tetragonal BaZn2GaP (space group I4mm), neutral Ga-on-Zn antisite defect, simulation box of 25 atoms | HSE06 | average DOS within approximately ±0.4 eV of the Fermi level: 0.137 states/eV per atom
Ca2PdAu (space group P21/m), (010) surface, 8.9 Å film | WC | vacuum work function: 2.58 eV